Simulation summary

Task: estimate the r²SCAN+U result for CoSbO4 (space group I41md).
Answer: ΔHf -1.45 eV atom⁻¹

Task: estimate the r²SCAN+rVV10 result for Li5AuBi2 (space group I-42d).
Answer: ΔHf -0.52 eV atom⁻¹

Q: What does r²SCAN give for RbLuS2 (space group P63/mmc)?
A: The ΔHf is -2.10 eV atom⁻¹.

Task: estimate the r²SCAN result for TaTe (space group R3m).
Answer: ΔHf -0.15 eV atom⁻¹

Q: What does PBEsol give for Ti3O (space group P6/mmm)?
A: The ΔHf is -1.44 eV atom⁻¹.

Task: estimate the r²SCAN+rVV10 result for TlBiPo2 (space group P63/mmc).
Answer: ΔHf -0.21 eV atom⁻¹

Task: estimate the r²SCAN result for SrNi3Ge2 (space group P63/mmc).
Answer: ΔHf -0.37 eV atom⁻¹

Q: What does r²SCAN give for Fe3Ir (space group R-3m)?
A: The ΔHf is -0.11 eV atom⁻¹.

Q: What does r²SCAN give for Mn6Pt7Ga2 (space group I4mm)?
A: The ΔHf is -0.68 eV atom⁻¹.

Task: estimate the PBE result for Li2MgSi (space group Fm-3m).
Answer: ΔHf -0.19 eV atom⁻¹

Task: estimate the r²SCAN result for TiNbIr3Zn (space group P4/nmm).
Answer: ΔHf -0.72 eV atom⁻¹

Q: What does r²SCAN+rVV10 give for MnTi2O4F3 (space group Pmmm)?
A: The ΔHf is -3.12 eV atom⁻¹.

Q: What does r²SCAN+rVV10 give for RaBa2Sb2 (space group Pnma)?
A: The ΔHf is -1.24 eV atom⁻¹.

Q: What does r²SCAN give for Re2B3 (space group P63/mmc)?
A: The ΔHf is -0.41 eV atom⁻¹.

Q: What does vdW-DF3-opt2 give for Rb3AuSn2O3 (space group P-3m1)?
A: The ΔHf is -1.29 eV atom⁻¹.

Q: What does r²SCAN+U give for BiFeO4 (space group I41md)?
A: The ΔHf is -1.26 eV atom⁻¹.